| crystal | space group | case | method | remark | formation energy [eV] |
|---|---|---|---|---|---|
| rhombohedral Na₂ScAgF₆ | R3 | neutral point defect V_Na (site 2 of 2), 30-atom host supercell, chemical potentials taken from the elemental phases | SevenNet-0 (machine-learned potential) | doubtful | 4.21 |